Simulation summary

crystal & case & method & result \\
\hline
gaseous SnCl2I⁻ & singlet, anion of: dichloroiodotin & ωB97X-D3(BJ) & Sn–Cl distance (center to ligand) 2.447 Å; Sn–I interatomic distance 2.797 Å; ∠Cl–Sn–Cl 96 degrees; angle Cl-Sn-I 97 degrees \\
gaseous SnClI2⁺ & singlet, cation of: chlorodiiodotin & ωB97X-D3(BJ) & Sn–Cl interatomic distance 2.239 Å; Sn–I distance (center to ligand) 2.538 Å; angle Cl-Sn-I 117 degrees; ∠I–Sn–I 126 degrees \\